| crystal | case | theory | result |
|---|---|---|---|
| clean Co(0001) surface | reaction Mo(NtBu)2(NMe2)2 → C12H29MoN4* + H* (by C-H scission; Mo(NtBu)2(NMe2)2 = bis(tert-butylimido)bis(dimethylamido)molybdenum), lateral cell area: 1.47 nm² | r²SCAN+rVV10 | q$_{Bader}$ of the reacting Co atom at the transition state 0.07 e; q$_{Bader}$ of the reacting C atom at the transition state 0.21 e; q$_{Bader}$ of the reacting H atom at the transition state -0.11 e |
| Co native oxide surface model: wurtzite CoO(0001), 5.7 OH/nm², all bridging | reaction HfCl4 → HfCl3* + Cl* at a full inhibitor layer of (dimethylamino)trimethylsilane (bound by SiMe3(NMe2) + H* → SiC3H9* + C2H7N; 2.8 per nm²), lateral cell area: 1.40 nm² | r²SCAN+rVV10 | q$_{Bader}$ of the reacting Co atom at the transition state 1.28 e; q$_{Bader}$ of the reacting O atom at the transition state -1.28 e; q$_{Bader}$ of the reacting Hf atom at the transition state 2.43 e; q$_{Bader}$ of the reacting Cl atom at the transition state -0.68 e |